Computed values

When Sc3Sb2Te in Immm is calculated with the Boltzmann equation for a metal (on r2SCAN's electron-phonon coupling, with PBEsol's spin-orbit correction), the mean free path of electrons at 300 K in r2SCAN, with any correction for spin-orbit coupling is 10.6 nm, the phonon-limited resistivity at 300 K in r2SCAN, with any correction for spin-orbit coupling is 21.04 μΩ cm, the resistivity at 300 K of a square wire 8 nm wide in r2SCAN, with any correction for spin-orbit coupling is 34.4 μΩ cm, the Drude lifetime of the electrons at 300 K in r2SCAN, with any correction for spin-orbit coupling is 17.3 fs, the ratio of the highest to the lowest resistivity by direction is 1.06 and the phonon-limited resistivity at 300 K along the best direction is 20.30 μΩ cm.
We ran phonons alone in r2SCAN, at 300 K on MgZrH₄ in No. 166 and found that its mean free path of electrons at 300 K in r2SCAN, with any correction for spin-orbit coupling is 11.0 nm and its phonon-limited resistivity at 300 K in r2SCAN, with any correction for spin-orbit coupling is 19.74 μΩ cm.
We ran the Boltzmann equation for a metal (on r2SCAN's electron-phonon coupling, with PBEsol's spin-orbit correction) on Hf₂CN in No. 166 and found that its mean free path of electrons at 300 K in r2SCAN, with any correction for spin-orbit coupling is 9.6 nm, its phonon-limited resistivity at 300 K is 11.19 μΩ cm, its resistivity at 300 K of a square wire 8 nm wide in r2SCAN, with any correction for spin-orbit coupling is 24.8 μΩ cm, its Drude lifetime of the electrons at 300 K in r2SCAN, with any correction for spin-orbit coupling is 9.1 fs, its ratio of the highest to the lowest resistivity by direction in r2SCAN, with any correction for spin-orbit coupling is 1.10 and its phonon-limited resistivity at 300 K along the best direction in r2SCAN, with any correction for spin-orbit coupling is 10.85 μΩ cm.
When Sc₄GaGe₃O₄ in No. 156 is calculated with phonons alone in r2SCAN, at 300 K, the mean free path of electrons at 300 K in r2SCAN, with any correction for spin-orbit coupling is 9.0 nm and the phonon-limited resistivity at 300 K in r2SCAN, with any correction for spin-orbit coupling is 51.03 μΩ cm.
We ran phonons alone in r2SCAN, at 300 K on ScTi₂Ru₃ in No. 65 and found that its mean free path of electrons at 300 K in r2SCAN, with any correction for spin-orbit coupling is 34.2 nm and its phonon-limited resistivity at 300 K is 4.27 μΩ cm.
When Zr₆Bi₂P in No. 189 is calculated with the Boltzmann equation for a metal (on r2SCAN's electron-phonon coupling, with PBEsol's spin-orbit correction), the mean free path of electrons at 300 K in r2SCAN, with any correction for spin-orbit coupling is 2.1 nm, the phonon-limited resistivity at 300 K in r2SCAN, with any correction for spin-orbit coupling is 146.47 μΩ cm, the resistivity at 300 K of a square wire 8 nm wide in r2SCAN, with any correction for spin-orbit coupling is 111.3 μΩ cm, the Drude lifetime of the electrons at 300 K in r2SCAN, with any correction for spin-orbit coupling is 6.8 fs, the ratio of the highest to the lowest resistivity by direction in r2SCAN, with any correction for spin-orbit coupling is 1.99 and the phonon-limited resistivity at 300 K along the best direction in r2SCAN, with any correction for spin-orbit coupling is 97.83 μΩ cm.
We ran the Boltzmann equation for a metal (on r2SCAN's electron-phonon coupling, with PBEsol's spin-orbit correction) on Ac4InTe3 in Pm-3m and found that its mean free path of electrons at 300 K in r2SCAN, with any correction for spin-orbit coupling is 20.9 nm, its phonon-limited resistivity at 300 K in r2SCAN, with any correction for spin-orbit coupling is 26.99 μΩ cm, its resistivity at 300 K of a square wire 8 nm wide in r2SCAN, with any correction for spin-orbit coupling is 53.3 μΩ cm, its Drude lifetime of the electrons at 300 K is 25.7 fs, its ratio of the highest to the lowest resistivity by direction in r2SCAN, with any correction for spin-orbit coupling is 1.00 and its phonon-limited resistivity at 300 K along the best direction in r2SCAN, with any correction for spin-orbit coupling is 26.99 μΩ cm.
We ran the Boltzmann equation for a metal (on r2SCAN's electron-phonon coupling, with PBEsol's spin-orbit correction) on Hf₂AlC MAX phase in No. 194 and found that its mean free path of electrons at 300 K in r2SCAN, with any correction for spin-orbit coupling is 11.0 nm, its phonon-limited resistivity at 300 K in r2SCAN, with any correction for spin-orbit coupling is 16.47 μΩ cm, its resistivity at 300 K of a square wire 8 nm wide in r2SCAN, with any correction for spin-orbit coupling is 22.1 μΩ cm, its Drude lifetime of the electrons at 300 K in r2SCAN, with any correction for spin-orbit coupling is 16.7 fs, its ratio of the highest to the lowest resistivity by direction is 4.37 and its phonon-limited resistivity at 300 K along the best direction is 12.24 μΩ cm.